Relaxed structures from a DFT study of Ti substituting for Ru at the coincidence interface of RuAl(110) with Si-terminated 3C-SiC(111)

They can include metastable forms and reference structures, such as a clean host or a free molecule. Learned potentials proposed many of the starting structures, and made any amorphous part.

A periodic cell (Al78C80Ru77Si80Ti), relaxed in r2SCAN with the first 66 atoms held:
316
Lattice="-8.9482 8.4365 0 -5.9655 -12.6547 0 -0.5415 -0.1772 22.9711" pbc="T T T"
Si -8.289 -10.577 20.204
Si -5.266 -9.76 20.234
Si -10.53 -8.459 20.198
Si -4.512 -6.818 20.2
Si -12.781 -6.377 20.186
Si -9.772 -5.571 20.23
Si -6.78 -4.674 20.187
Si -14.988 -4.277 20.176
Si -3.815 -3.89 20.176
Si -11.979 -3.455 20.225
Si -9.026 -2.583 20.207
Si -6.049 -1.75 20.206
Si -3.044 -0.958 20.249
Si -11.249 -0.465 20.199
Si -8.294 0.38 20.213
Si -5.274 1.254 20.211
Si -10.504 2.497 20.154
Si -7.533 3.328 20.23
Si -9.776 5.386 20.202
Si -7.515 -7.658 20.253
C -7.003 -9.369 20.807
C -9.242 -7.257 20.842
C -3.278 -5.556 20.793
C -11.516 -5.171 20.834
C -8.513 -4.281 20.769
C -5.529 -3.414 20.829
C -2.553 -2.675 20.818
C -10.742 -2.168 20.755
C -12.961 -0.067 20.777
C -10.011 0.809 20.804
C -7.011 1.589 20.839
C -9.258 3.713 20.79
C -6.299 4.602 20.774
C -8.579 6.693 20.828
C -6.235 -6.356 20.936
C -13.73 -3.068 20.883
C -7.768 -1.312 20.882
C -4.812 -0.457 20.858
C -1.851 0.372 20.894
C -4.04 2.533 20.858
Ru -6.372 -0.106 22.499
Ru -6.388 -4.475 22.636
Ru -15.377 -4.432 22.608
Ru -3.488 -0.151 22.619
Ru -9.481 -8.559 22.699
Ru -6.478 -8.618 22.744
Ru -3.326 -4.41 22.695
Ru -9.369 -4.341 22.678
Ru -9.439 -0.077 22.74
Al -11.008 1.851 22.734
Al -10.937 -6.439 22.801
Ru -12.351 -4.352 22.76
Al -4.968 -2.362 22.795
Al -2.024 -2.256 22.817
Al -10.909 -2.214 22.808
Al -7.884 -2.237 22.832
Al -7.847 1.945 22.787
Ru -6.439 4.141 22.818
Al -7.944 6.161 22.79
Al -7.885 -10.7 22.891
Al -7.975 -6.51 22.857
Al -4.991 -6.472 22.894
Al -13.923 -2.303 22.874
Ru -12.575 -0.149 22.872
Al -4.851 2.02 22.853
Ru -9.382 3.953 22.886
Al -7.362 -4.174 1.831
Al -4.383 -4.196 1.838
Ru -5.875 -2.076 1.834
Al -4.417 0.029 1.85
Ru -8.894 2.191 1.818
Ru -8.88 6.332 1.832
Ru -5.898 -10.534 1.907
Al -10.315 -8.4 1.901
Al -7.408 -8.4 1.861
Ru -11.853 -6.292 1.894
Ru -8.891 -6.259 1.889
Ru -5.912 -6.293 1.93
Al -13.352 -4.192 1.9
Al -10.398 -4.16 1.91
Ru -8.864 -2.077 1.858
Ru -2.929 -2.054 1.861
Ru -11.866 -2.047 1.889
Al -10.325 0.029 1.906
Al -7.369 0.036 1.859
Al -1.39 0.011 1.885
Ru -11.86 2.112 1.903
Ru -5.874 2.138 1.853
Ru -2.89 2.11 1.904
Al -4.468 -8.41 1.987
Al -10.448 4.264 1.954
Al -7.347 4.26 1.987
Al -7.356 -10.521 4.026
Ru -8.853 -8.401 3.982
Ru -5.911 -8.403 4.019
Al -10.362 -6.284 4.005
Al -7.385 -6.279 4.014
Al -4.397 -6.293 4.035
Ru -14.832 -4.192 3.99
Ru -11.864 -4.177 3.998
Ru -8.864 -4.168 3.968
Ru -5.876 -4.169 3.963
Ru -2.932 -4.183 4.006
Al -13.346 -2.065 4.03
Al -10.366 -2.059 3.997
Al -7.376 -2.061 3.978
Al -4.388 -2.063 3.997
Al -1.412 -2.076 3.989
Ru -11.847 0.049 4.02
Ru -5.888 0.039 3.959
Ru -2.897 0.032 3.979
Ru -8.865 0.054 3.977
Al -4.397 2.142 3.998
Al -10.355 2.153 4.01
Al -7.4 2.153 3.977
Ru -8.89 4.256 4.002
Ru -5.867 4.253 3.99
Al -7.389 6.356 3.984
Al -10.358 -8.392 6.068
Al -7.359 -8.392 6.109
Al -4.4 -8.377 6.118
Ru -11.868 -6.27 6.097
Ru -8.856 -6.278 6.1
Ru -5.885 -6.274 6.144
Al -13.354 -4.161 6.101
Al -10.354 -4.162 6.06
Al -7.379 -4.164 6.053
Al -4.379 -4.171 6.122
Ru -8.877 -2.052 6.097
Ru -5.879 -2.071 6.09
Ru -2.876 -2.075 6.123
Ru -11.848 -2.041 6.143
Al -7.379 0.047 6.082
Al -4.38 0.036 6.061
Al -1.398 0.04 6.099
Al -10.35 0.059 6.112
Ru -5.901 2.147 6.083
Ru -2.889 2.146 6.091
Ru -8.873 2.17 6.142
Al -10.374 4.265 6.127
Al -7.374 4.26 6.06
Ru -8.858 6.363 6.124
Ru -5.871 -10.498 6.157
Ru -11.839 2.169 6.15
Ru -8.868 -4.163 8.143
Ru -5.846 0.036 8.149
Al -4.417 2.161 8.112
Al -7.372 -10.5 8.217
Ru -8.862 -8.389 8.152
Al -10.343 -6.274 8.152
Ru -14.826 -4.185 8.229
Ru -11.829 -4.163 8.172
Ru -5.918 -4.202 8.187
Al -4.362 -2.074 8.164
Al -10.366 -2.019 8.237
Al -7.377 -2.049 8.154
Ru -2.899 0.024 8.212
Ru -8.858 0.076 8.218
Al -7.34 2.155 8.241
Ru -8.83 4.283 8.213
Ru -5.905 4.293 8.152
Ru -5.872 -8.341 8.258
Al -7.401 -6.29 8.264
Al -4.385 -6.258 8.273
Ru -2.881 -4.123 8.349
Al -13.3 -2.034 8.279
Al -1.371 -2.048 8.257
Ru -11.856 0.122 8.253
Al -10.342 2.183 8.311
Al -7.378 6.406 8.276
Al -10.377 -8.375 10.108
Al -7.427 -8.464 10.186
Al -4.611 -4.291 10.199
Al -13.252 -4.097 10.187
Al -10.292 -4.057 10.194
Al -7.48 -4.137 10.193
Al -7.226 0.046 10.196
Al -10.396 0.128 10.248
Al -1.452 0.107 10.233
Al -10.113 4.151 10.235
Al -7.315 4.288 10.206
Al -4.394 -8.392 10.294
Ru -5.836 -2.072 10.252
Ru -8.834 -2.013 10.303
Al -4.388 -0.004 10.267
Ru -5.713 2.141 10.348
Ru -2.941 2.16 10.307
Ru -5.857 -10.494 10.35
Ru -11.809 -6.266 10.357
Ru -9.023 -6.255 10.36
Ru -11.792 -2.027 10.46
Ru -8.712 2.065 10.533
Ti -2.932 -2.306 10.681
Ru -11.929 2.324 10.702
Ru -6.082 -6.31 10.844
Ru -8.862 6.527 10.757
Si -8.321 -10.543 12.606
Si -5.374 -9.783 12.588
Si -4.53 -6.853 12.634
Si -12.759 -6.406 12.554
Si -9.771 -5.532 12.573
Si -15.038 -4.214 12.627
Si -3.91 -3.851 12.637
Si -12.014 -3.312 12.617
Si -9.053 -2.553 12.624
Si -6.066 -1.68 12.577
Si -11.327 -0.602 12.64
Si -5.373 1.314 12.64
Si -10.405 2.394 12.557
Si -7.632 3.229 12.617
Si -10.594 -8.53 12.67
Si -7.611 -7.604 12.658
Si -6.818 -4.655 12.699
Si -3.14 -0.751 12.68
Si -8.338 0.463 12.655
Si -9.849 5.407 12.653
C -6.309 -6.375 13.213
C -3.299 -5.549 13.16
C -11.532 -5.081 13.19
C -2.649 -2.543 13.169
C -8.56 6.696 13.162
C -7.082 -9.293 13.29
C -9.34 -7.232 13.283
C -8.552 -4.259 13.288
C -5.592 -3.402 13.308
C -13.771 -3.009 13.301
C -7.797 -1.27 13.261
C -4.862 -0.396 13.306
C -13.051 -0.097 13.28
C -1.838 0.421 13.303
C -10.083 0.724 13.309
C -9.334 3.747 13.31
C -6.369 4.557 13.254
C -10.744 -2.189 13.407
C -7.077 1.637 13.396
C -4.08 2.493 13.36
Si -3.308 -5.558 15.117
Si -11.533 -5.106 15.121
Si -2.62 -2.564 15.129
Si -8.558 6.692 15.131
Si -7.07 -9.312 15.176
Si -9.308 -7.225 15.178
Si -6.299 -6.384 15.163
Si -8.551 -4.259 15.173
Si -5.578 -3.409 15.176
Si -13.775 -3.001 15.174
Si -10.772 -2.17 15.232
Si -7.804 -1.292 15.165
Si -4.841 -0.429 15.181
Si -13.032 -0.072 15.167
Si -1.842 0.4 15.182
Si -10.052 0.763 15.181
Si -7.064 1.645 15.228
Si -4.074 2.494 15.218
Si -9.315 3.741 15.175
Si -6.333 4.579 15.152
C -5.047 -5.122 15.743
C -11.057 4.175 15.748
C -6.557 -11.006 15.804
C -8.787 -8.898 15.833
C -5.808 -8.067 15.797
C -11.048 -6.798 15.768
C -8.036 -5.963 15.777
C -13.278 -4.708 15.759
C -10.282 -3.874 15.82
C -7.301 -2.996 15.799
C -4.329 -2.14 15.783
C -12.522 -1.753 15.814
C -1.347 -1.322 15.752
C -9.525 -0.903 15.829
C -6.559 -0.046 15.839
C -3.568 0.796 15.831
C -11.787 1.202 15.775
C -8.815 2.052 15.807
C -5.814 2.912 15.826
C -8.064 5.008 15.774
Si -6.55 -11.005 17.688
Si -8.783 -8.893 17.713
Si -5.796 -8.072 17.701
Si -11.037 -6.8 17.672
Si -8.032 -5.965 17.688
Si -5.048 -5.124 17.655
Si -13.267 -4.699 17.664
Si -10.277 -3.863 17.706
Si -7.294 -2.998 17.685
Si -4.316 -2.156 17.681
Si -12.511 -1.745 17.697
Si -1.339 -1.329 17.673
Si -9.525 -0.893 17.697
Si -6.551 -0.04 17.712
Si -3.565 0.798 17.709
Si -11.773 1.202 17.669
Si -8.792 2.051 17.686
Si -5.804 2.918 17.698
Si -11.041 4.165 17.656
Si -8.051 5 17.677
C -8.281 -10.599 18.326
C -5.29 -9.774 18.324
C -10.52 -8.476 18.304
C -7.515 -7.638 18.341
C -4.553 -6.804 18.303
C -12.78 -6.384 18.292
C -9.773 -5.558 18.32
C -6.776 -4.702 18.288
C -15.011 -4.273 18.289
C -3.82 -3.852 18.278
C -12.022 -3.45 18.313
C -9.015 -2.589 18.316
C -6.042 -1.737 18.322
C -3.069 -0.905 18.337
C -11.259 -0.479 18.293
C -8.282 0.365 18.326
C -5.291 1.227 18.329
C -10.53 2.471 18.273
C -7.539 3.306 18.314
C -9.785 5.417 18.289

A periodic cell (Al78C80Ru77Si80Ti), relaxed in r2SCAN with the first 66 atoms held:
316
Lattice="-8.9482 8.4365 0 -5.9655 -12.6547 0 -0.5415 -0.1772 22.9711" pbc="T T T"
Si -8.289 -10.577 20.204
Si -5.266 -9.76 20.234
Si -10.53 -8.459 20.198
Si -4.512 -6.818 20.2
Si -12.781 -6.377 20.186
Si -9.772 -5.571 20.23
Si -6.78 -4.674 20.187
Si -14.988 -4.277 20.176
Si -3.815 -3.89 20.176
Si -11.979 -3.455 20.225
Si -9.026 -2.583 20.207
Si -6.049 -1.75 20.206
Si -3.044 -0.958 20.249
Si -11.249 -0.465 20.199
Si -8.294 0.38 20.213
Si -5.274 1.254 20.211
Si -10.504 2.497 20.154
Si -7.533 3.328 20.23
Si -9.776 5.386 20.202
Si -7.515 -7.658 20.253
C -7.003 -9.369 20.807
C -9.242 -7.257 20.842
C -3.278 -5.556 20.793
C -11.516 -5.171 20.834
C -8.513 -4.281 20.769
C -5.529 -3.414 20.829
C -2.553 -2.675 20.818
C -10.742 -2.168 20.755
C -12.961 -0.067 20.777
C -10.011 0.809 20.804
C -7.011 1.589 20.839
C -9.258 3.713 20.79
C -6.299 4.602 20.774
C -8.579 6.693 20.828
C -6.235 -6.356 20.936
C -13.73 -3.068 20.883
C -7.768 -1.312 20.882
C -4.812 -0.457 20.858
C -1.851 0.372 20.894
C -4.04 2.533 20.858
Ru -6.372 -0.106 22.499
Ru -6.388 -4.475 22.636
Ru -15.377 -4.432 22.608
Ru -3.488 -0.151 22.619
Ru -9.481 -8.559 22.699
Ru -6.478 -8.618 22.744
Ru -3.326 -4.41 22.695
Ru -9.369 -4.341 22.678
Ru -9.439 -0.077 22.74
Al -11.008 1.851 22.734
Al -10.937 -6.439 22.801
Ru -12.351 -4.352 22.76
Al -4.968 -2.362 22.795
Al -2.024 -2.256 22.817
Al -10.909 -2.214 22.808
Al -7.884 -2.237 22.832
Al -7.847 1.945 22.787
Ru -6.439 4.141 22.818
Al -7.944 6.161 22.79
Al -7.885 -10.7 22.891
Al -7.975 -6.51 22.857
Al -4.991 -6.472 22.894
Al -13.923 -2.303 22.874
Ru -12.575 -0.149 22.872
Al -4.851 2.02 22.853
Ru -9.382 3.953 22.886
Al -7.361 -4.189 1.828
Al -4.383 -4.204 1.837
Ru -5.874 -2.088 1.833
Ru -8.895 2.17 1.825
Ru -8.882 6.321 1.835
Ru -5.897 -10.549 1.911
Al -10.306 -8.416 1.904
Al -7.414 -8.414 1.861
Ru -11.854 -6.309 1.896
Ru -8.89 -6.274 1.896
Ru -5.91 -6.306 1.934
Al -13.352 -4.206 1.903
Al -10.391 -4.178 1.909
Ru -11.861 -2.066 1.884
Ru -8.86 -2.092 1.86
Ru -2.926 -2.064 1.867
Al -10.322 0.014 1.901
Al -7.365 0.023 1.861
Al -4.414 0.017 1.852
Al -1.392 0.002 1.891
Ru -11.857 2.105 1.902
Ru -5.873 2.123 1.855
Ru -2.89 2.09 1.911
Al -10.444 4.253 1.95
Al -4.45 -8.423 1.959
Al -7.366 4.244 1.964
Ru -5.903 4.223 3.946
Ru -8.853 -8.44 3.996
Ru -5.868 -8.436 3.966
Al -10.352 -6.322 4.023
Al -7.388 -6.322 4.032
Al -4.384 -6.312 4.04
Ru -14.84 -4.213 3.995
Ru -11.851 -4.213 3.99
Ru -8.854 -4.2 3.973
Ru -5.882 -4.201 3.96
Ru -2.927 -4.201 3.998
Al -13.328 -2.105 4.026
Al -10.364 -2.091 3.994
Al -7.363 -2.083 3.982
Al -4.39 -2.088 4.001
Al -1.412 -2.095 4.002
Ru -11.84 0.024 4.008
Ru -8.864 0.027 3.972
Ru -5.874 0.016 3.962
Ru -2.9 0.017 4.003
Al -10.355 2.129 4.012
Al -7.399 2.12 3.988
Al -4.389 2.123 4.024
Ru -8.888 4.23 3.999
Al -7.398 6.339 3.997
Al -7.368 -10.543 4.054
Al -10.481 -8.419 5.951
Al -7.224 -8.431 5.971
Al -4.376 -8.417 6.101
Ru -11.87 -6.31 6.104
Ru -5.871 -6.313 6.15
Al -13.341 -4.208 6.087
Al -10.343 -4.226 6.058
Al -7.368 -4.223 6.062
Al -4.377 -4.209 6.104
Ru -11.835 -2.087 6.141
Ru -8.874 -2.102 6.083
Ru -5.868 -2.111 6.098
Ru -2.88 -2.097 6.144
Al -10.353 0.019 6.099
Al -7.382 0.009 6.066
Al -4.38 0.008 6.09
Al -1.401 0.014 6.122
Ru -8.878 2.135 6.145
Ru -5.897 2.107 6.102
Al -10.36 4.233 6.113
Al -7.379 4.223 6.072
Ru -8.869 6.326 6.145
Ru -5.849 -10.544 6.152
Ru -8.841 -6.451 6.231
Ru -11.832 2.137 6.153
Ru -2.889 2.244 6.297
Ti -8.84 -8.521 8.055
Ru -8.862 -4.234 8.136
Al -7.402 -2.123 8.131
Ru -5.931 -8.406 8.239
Al -10.402 -6.252 8.192
Ru -14.781 -4.302 8.237
Ru -11.822 -4.194 8.17
Ru -5.879 -4.222 8.192
Al -10.358 -2.07 8.227
Al -4.352 -2.136 8.241
Ru -5.887 -0.068 8.161
Ru -8.863 0.031 8.197
Ru -11.857 0.071 8.244
Al -4.543 1.974 8.204
Al -7.366 2.112 8.243
Ru -5.812 4.224 8.168
Ru -8.831 4.252 8.242
Al -7.2 -10.685 8.252
Al -7.304 -6.264 8.315
Al -4.391 -6.306 8.293
Ru -2.869 -4.202 8.267
Al -13.288 -2.091 8.281
Al -1.394 -2.118 8.33
Ru -2.899 -0.045 8.258
Al -10.336 2.136 8.322
Al -7.329 6.323 8.292
Al -10.413 -8.502 10.222
Al -13.191 -4.165 10.199
Al -7.479 -4.204 10.173
Al -4.457 -4.21 10.157
Al -10.28 -4.137 10.189
Al -7.298 0.011 10.206
Al -1.414 0.004 10.239
Al -10.369 0.061 10.236
Ru -2.856 2.148 10.179
Al -10.243 4.199 10.229
Al -7.326 4.249 10.206
Al -7.286 -8.526 10.295
Al -4.393 -8.461 10.279
Ru -8.825 -2.081 10.29
Ru -5.952 -2.12 10.264
Al -4.436 -0.082 10.275
Ru -5.817 -10.593 10.383
Ru -8.945 -6.402 10.353
Ru -11.741 -6.345 10.39
Ru -5.802 2.063 10.371
Ru -11.77 -2.079 10.457
Ru -8.771 2.069 10.537
Ru -11.94 2.183 10.621
Ru -6.021 -6.264 10.781
Ru -2.872 -2.278 10.843
Ru -8.777 6.49 10.768
Si -10.414 2.41 12.532
Si -8.367 -10.495 12.552
Si -5.392 -9.752 12.594
Si -4.519 -6.813 12.602
Si -12.759 -6.378 12.571
Si -9.783 -5.529 12.574
Si -15.027 -4.167 12.616
Si -3.866 -3.77 12.65
Si -12.019 -3.292 12.624
Si -9.062 -2.539 12.618
Si -6.087 -1.647 12.579
Si -11.333 -0.573 12.64
Si -5.387 1.33 12.638
Si -7.626 3.256 12.632
Si -10.624 -8.47 12.722
Si -7.634 -7.544 12.662
Si -6.796 -4.622 12.669
Si -3.14 -0.769 12.701
Si -8.354 0.49 12.661
Si -9.822 5.44 12.663
C -3.293 -5.498 13.137
C -6.304 -6.34 13.204
C -11.536 -5.056 13.207
C -2.6 -2.51 13.21
C -8.552 6.741 13.17
C -7.109 -9.255 13.268
C -9.352 -7.2 13.324
C -8.545 -4.247 13.267
C -5.569 -3.361 13.288
C -13.771 -2.971 13.315
C -7.813 -1.246 13.265
C -4.86 -0.382 13.294
C -13.059 -0.063 13.271
C -1.856 0.455 13.257
C -10.096 0.748 13.315
C -4.101 2.524 13.349
C -9.337 3.766 13.3
C -6.392 4.59 13.294
C -10.749 -2.166 13.405
C -7.087 1.656 13.403
Si -3.311 -5.532 15.107
Si -11.535 -5.086 15.131
Si -8.556 6.715 15.133
Si -7.084 -9.287 15.161
Si -9.313 -7.202 15.201
Si -6.3 -6.363 15.155
Si -8.549 -4.247 15.161
Si -5.572 -3.387 15.166
Si -13.778 -2.978 15.18
Si -2.608 -2.541 15.159
Si -10.775 -2.151 15.231
Si -7.811 -1.274 15.164
Si -4.842 -0.413 15.178
Si -13.038 -0.051 15.159
Si -1.849 0.425 15.159
Si -10.058 0.783 15.182
Si -7.07 1.662 15.232
Si -4.083 2.515 15.21
Si -9.318 3.759 15.171
Si -6.345 4.6 15.176
C -5.048 -5.1 15.737
C -6.566 -10.984 15.79
C -8.796 -8.882 15.835
C -5.814 -8.049 15.789
C -11.054 -6.778 15.786
C -8.034 -5.944 15.782
C -13.28 -4.686 15.764
C -10.279 -3.856 15.818
C -7.3 -2.98 15.787
C -4.325 -2.122 15.783
C -12.524 -1.731 15.814
C -1.345 -1.292 15.751
C -9.53 -0.885 15.831
C -6.56 -0.031 15.836
C -3.573 0.815 15.82
C -11.794 1.225 15.77
C -8.82 2.07 15.809
C -5.819 2.927 15.832
C -11.056 4.193 15.751
C -8.075 5.028 15.784
Si -6.556 -10.992 17.681
Si -8.786 -8.884 17.714
Si -5.8 -8.062 17.696
Si -11.04 -6.788 17.681
Si -8.031 -5.953 17.689
Si -5.05 -5.113 17.652
Si -13.268 -4.686 17.667
Si -10.276 -3.851 17.705
Si -7.294 -2.989 17.679
Si -4.317 -2.145 17.684
Si -12.512 -1.733 17.696
Si -1.339 -1.312 17.676
Si -9.527 -0.883 17.697
Si -6.552 -0.031 17.711
Si -3.567 0.809 17.704
Si -11.777 1.215 17.666
Si -8.794 2.062 17.688
Si -5.806 2.927 17.701
Si -11.042 4.175 17.66
Si -8.057 5.012 17.682
C -8.283 -10.59 18.324
C -5.293 -9.764 18.32
C -10.523 -8.467 18.306
C -7.517 -7.629 18.341
C -4.557 -6.794 18.3
C -12.784 -6.374 18.296
C -9.773 -5.547 18.322
C -6.776 -4.691 18.288
C -15.013 -4.259 18.289
C -3.821 -3.843 18.277
C -12.022 -3.439 18.312
C -9.013 -2.579 18.314
C -6.044 -1.729 18.32
C -3.07 -0.894 18.335
C -11.261 -0.467 18.293
C -8.283 0.374 18.325
C -5.292 1.234 18.328
C -10.533 2.48 18.273
C -7.542 3.316 18.316
C -9.79 5.43 18.29
